Task: estimate the r²SCAN+U result for MnFeVSb2(PO4)6 (R3).
Answer: largest atomic moment 4.37 μB

Task: estimate the DFT (r2SCAN) result for the (11-2) surface of Ba2SrIn2O6 (C2/c).
Answer: surface energy 0.97 J/m2

Q: What does hybrid DFT (HSE06) give for LaTiSbO6 (P312)?
A: The electronic permittivity is 3.94, the lowest optical vibration at Γ is 112 cm⁻¹ and the highest vibration at Γ, with the longitudinal shift is 733 cm⁻¹.

Q: What does r²SCAN+rVV10 give for RhPd3Bi8 (No. 148)?
A: The shear modulus is 21 GPa and the Young's modulus is 58 GPa.

Task: estimate the hybrid DFT (HSE06) result for CdBe3Se4 (No. 121).
Answer: calculated band gap 3.53 eV

Q: What does DFT (r2SCAN) give for MgAl6GeP8 (Pmn21)?
A: The density is 2.51 g/cm³, the energy above competing phases is 15 meV/atom and the cohesive energy is 4.03 eV/atom.

Q: What does r²SCAN+rVV10 give for the (211) surface of Mg2RhGa (Fm-3m)?
A: The work function is 3.74 eV.

Q: What does DFT-PBEsol give for AlTa3N4 (P63/mmc)?
A: The shear modulus is 229 GPa and the Young's modulus is 560 GPa.